First-principles data

Compound	Symmetry	System	Method	Mean density of states in a window of roughly ±0.4 eV centred on EF [states/eV per atom]
Au5CuBi	P4/mmm	Ge substituting for Bi, 1 in 4	HISS	0.274
cubic InWBa₂O₆	Fm-3m	neutral vacancy on the O sublattice, 30 atoms per supercell	r²SCAN	0.468